First-principles data

Within HSEsol, La3Pd2Si2N3 in I4/mmm is found to have a N(E) within ~0.4 eV of EF of 0.269 states/eV per atom.